{"formula": "splitting of adsorbed cyclo[CH(SiCl)CHCHCHCH] into adsorbed Cp and adsorbed SiCl on the Si-terminated (111) facet of NiSi2", "xc": "RPBE//rev-vdW-DF2", "activation barrier relative to the adsorbed reactant [eV]": 0.59}
{"formula": "dissociation of adsorbed CH2C(O)CHC(CH2)O into adsorbed CH2CCHC(CH2)O and O on Ni/Si-terminated NiSi(010) (b < a < c setting)", "xc": "optB88-vdW//rev-vdW-DF2", "remark": "the same calculation in rev-vdW-DF2 missed its lab check", "activation barrier relative to the adsorbed reactant [eV]": 1.45}
{"formula": "SiHOH(a) → OH(a) + SiH(a) on the ruthenium (10-15) surface", "xc": "r²SCAN+rVV10//rev-vdW-DF2", "remark": "the same calculation in rev-vdW-DF2 missed its lab check; the barrier may be far too high, as the path may not begin at the reactant's lowest pose", "activation barrier relative to the adsorbed reactant [eV]": 0.80}
{"formula": "splitting of chemisorbed SiBr3Cl into adsorbed SiBr3 and a chlorine adatom on Si-terminated NbSi2(10-12)", "xc": "r²SCAN+rVV10//rev-vdW-DF2", "remark": "the same calculation in rev-vdW-DF2 missed its lab check; the path may rise further; only an estimate, as no saddle converged", "activation barrier relative to the adsorbed reactant [eV]": 0.41, "TS energy vs. gas-phase reactant [eV]": -0.10}
{"formula": "reaction dmap* → CH3N(CH3)CH2CH(CH2)O* + H* on Al-terminated θ-CuAl2(001)", "case": "dmap: 1-dimethylamino-2-propoxide", "xc": "r²SCAN+rVV10//rev-vdW-DF2", "remark": "the same calculation in rev-vdW-DF2 missed its lab check", "activation barrier relative to the adsorbed reactant [eV]": 1.64}
{"formula": "cleavage of cyclo[CH(SiCl2)CHCHCHCH]* into C5H5* and SiCl2* on the Si-terminated (10-11) facet of hexagonal-phase MoSi2", "xc": "optB88-vdW//rev-vdW-DF2", "remark": "the same calculation in rev-vdW-DF2 missed its lab check", "activation barrier relative to the adsorbed reactant [eV]": 1.08}
{"formula": "reaction cyclo[CCCHCHCHCH]* → CHCHCHCHCC* on Si-terminated tetragonal WSi2(112)", "xc": "r²SCAN+rVV10//rev-vdW-DF2", "remark": "the same calculation in rev-vdW-DF2 missed its lab check; the surface itself rearranges", "activation barrier relative to the adsorbed reactant [eV]": 1.66}
{"formula": "*CH2F2 → *CHF2 + *H over Rh(111)", "xc": "r²SCAN+rVV10//rev-vdW-DF2", "remark": "the same calculation in rev-vdW-DF2 missed its lab check; the slab's lower magnetic state isn't used", "activation barrier relative to the adsorbed reactant [eV]": 0.61, "TS energy vs. gas-phase reactant [eV]": 0.27}
{"formula": "splitting of adsorbed O2 into 2 oxygen adatoms on the (111) surface of iridium precovered with 1.9 ethylcyclopentadienyl ligands per square nanometer", "case": "periodic surface cell of 1.61 square nanometres", "xc": "rev-vdW-DF2", "remark": "this method missed its lab check on clean surfaces' barriers", "activation barrier relative to the adsorbed reactant [eV]": 0.10, "reverse activation barrier from the separately adsorbed products [eV]": 2.42}
{"formula": "reaction HCl* → Cl* + H* on Si-terminated CoSi2(111) precovered with 8.1 Cl per nm²", "case": "periodic surface cell of 1.12 square nanometres", "xc": "RPBE//rev-vdW-DF2", "remark": "the surface itself rearranges; the barrier may be too high, as the path starts above the reactants' lowest state", "activation barrier relative to the adsorbed reactant [eV]": 2.57, "reverse activation barrier from the separately adsorbed products [eV]": 1.26}
{"formula": "Hf(NH)* dissociation to HfN* + H* on HfN(100) (Hf/N termination)", "xc": "optB88-vdW//rev-vdW-DF2", "remark": "the same calculation in rev-vdW-DF2 missed its lab check; the program warned about an electronic state; the barrier may be too low, as DFT didn't follow the whole path", "activation barrier relative to the adsorbed reactant [eV]": 0.95}
{"formula": "reaction Ni(EtCp)* → Ni(cyclo[C(CHCH3)CHCHCHCH])* + H* on Al/Ni-terminated NiAl(110)", "xc": "r²SCAN+rVV10//rev-vdW-DF2", "remark": "the same calculation in rev-vdW-DF2 missed its lab check", "activation barrier relative to the adsorbed reactant [eV]": 1.07}